First-principles data

vanadium dioxyfluoride [Cc, No. 9]
functional: DFT (r2SCAN)
∂E_g/∂p: 35.5 meV/GPa
computed derivative of the band gap with respect to ln V: -0.84 eV
computed hydrostatic deformation potential of the lowest direct gap (dE/d ln V): -1.40 eV
K: 23.6 GPa

Mg5SeS4 [I4/mmm]
functional: DFT (r2SCAN)
∂E_g/∂p: 26.6 meV/GPa
computed derivative of the band gap with respect to ln V: -2.03 eV
computed hydrostatic deformation potential of the lowest direct gap (dE/d ln V): -2.06 eV
K: 76.3 GPa

NiNF [P-3m1, No. 164]
functional: r²SCAN+rVV10
∂E_g/∂p: -8.1 meV/GPa
computed derivative of the band gap with respect to ln V: 0.52 eV
computed hydrostatic deformation potential of the lowest direct gap (dE/d ln V): 1.80 eV
volume dependence of the magnetic moment, ∂ln m/∂ln V: 0.41
K: 64.9 GPa

Ag2H2P2O7 [Fddd, No. 70]
functional: DFT (r2SCAN)
∂E_g/∂p: -19.9 meV/GPa
computed derivative of the band gap with respect to ln V: 1.48 eV
computed hydrostatic deformation potential of the lowest direct gap (dE/d ln V): 1.48 eV
K: 74.2 GPa

cadmium diarsenide [P21/c, No. 14]
functional: r²SCAN+rVV10
∂E_g/∂p: 42.4 meV/GPa
computed derivative of the band gap with respect to ln V: -2.11 eV
computed hydrostatic deformation potential of the lowest direct gap (dE/d ln V): -2.11 eV
K: 49.7 GPa

C14H4N2O8Pb2 [C2/c, No. 15]
functional: r²SCAN+rVV10
∂E_g/∂p: -35.2 meV/GPa
computed derivative of the band gap with respect to ln V: 0.86 eV
computed hydrostatic deformation potential of the lowest direct gap (dE/d ln V): 1.02 eV
K: 24.3 GPa

BiCa4SbS [I4mm, No. 107]
functional: r²SCAN+rVV10
∂E_g/∂p: -30.8 meV/GPa
computed derivative of the band gap with respect to ln V: 1.31 eV
computed hydrostatic deformation potential of the lowest direct gap (dE/d ln V): 2.10 eV
K: 42.6 GPa

Ba3Ag2Te4 [C2/m]
functional: r²SCAN+rVV10
∂E_g/∂p: -47.8 meV/GPa
computed derivative of the band gap with respect to ln V: 1.69 eV
computed hydrostatic deformation potential of the lowest direct gap (dE/d ln V): -0.07 eV
K: 35.4 GPa

Ga2Se5 [C2/m, No. 12]
functional: r²SCAN+rVV10
∂E_g/∂p: -24.8 meV/GPa
computed derivative of the band gap with respect to ln V: 0.51 eV
computed hydrostatic deformation potential of the lowest direct gap (dE/d ln V): 0.09 eV
K: 20.6 GPa

AlBa2SbSe5 [Cmc21, No. 36]
functional: r²SCAN+rVV10
∂E_g/∂p: -23.0 meV/GPa
computed derivative of the band gap with respect to ln V: 0.94 eV
computed hydrostatic deformation potential of the lowest direct gap (dE/d ln V): 0.07 eV
K: 40.9 GPa

Sr2NiB2O6 [C2/m, No. 12]
functional: r²SCAN+U
∂E_g/∂p: 37.9 meV/GPa
computed derivative of the band gap with respect to ln V: -4.08 eV
volume dependence of the magnetic moment, ∂ln m/∂ln V: 0.00
K: 108 GPa

indium oxyhydroxide [Pmn21, No. 31]
functional: DFT (r2SCAN)
∂E_g/∂p: 51.9 meV/GPa
computed derivative of the band gap with respect to ln V: -6.83 eV
computed hydrostatic deformation potential of the lowest direct gap (dE/d ln V): -6.83 eV
K: 132 GPa

Sr2NiSbO6 [I4/m]
functional: r²SCAN+U
∂E_g/∂p: -17.6 meV/GPa
computed derivative of the band gap with respect to ln V: 2.48 eV
computed hydrostatic deformation potential of the lowest direct gap (dE/d ln V): -2.53 eV
volume dependence of the magnetic moment, ∂ln m/∂ln V: 2.23
K: 141 GPa

ordered Mg0.5Zn0.5Te [I-42d, No. 122]
functional: r²SCAN+rVV10
∂E_g/∂p: 110 meV/GPa
computed derivative of the band gap with respect to ln V: -4.94 eV
computed hydrostatic deformation potential of the lowest direct gap (dE/d ln V): -4.94 eV
K: 44.8 GPa

Ga2MgSiAs4 [I-42m, No. 121]
functional: DFT (r2SCAN)
∂E_g/∂p: 81.8 meV/GPa
computed derivative of the band gap with respect to ln V: -5.62 eV
computed hydrostatic deformation potential of the lowest direct gap (dE/d ln V): -5.62 eV
K: 68.7 GPa

K2Th(AsO4)2 [P21/c]
functional: DFT (r2SCAN)
∂E_g/∂p: 55.4 meV/GPa
computed derivative of the band gap with respect to ln V: -2.65 eV
computed hydrostatic deformation potential of the lowest direct gap (dE/d ln V): -2.26 eV
K: 47.9 GPa